Simulation summary

Within HSE, the (110) surface of MgNiN in P4/mmm (8.8 Å film) is found to have a magnetic moment of 0.33 μB/atom.

Within r²SCAN, a (100) film of Pd5Au7 (~13 Å thick ({10-12} of the parent hexagonal lattice), outermost Au replaced by Ni) is found to have a magnetic moment of 0.12 μB/atom.